Computed values

decomposition of adsorbed RuH(PF3)3 to adsorbed RuH(PF3)2 and adsorbed PF3 on Al/Ru-terminated RuAl(110) was studied in rev-vdW-DF2 (remark: an earlier saddle may be higher), where its d_TS(Ru-P), breaking bond equals 2.94 angstrom, its ν_imag of the transition state (magnitude, slab frozen) equals 46 cm^-1, its Q_ads^TS (Bader, net) equals -0.84 e and its ZPE(TS) − ZPE(reactant state) equals 0.01 eV.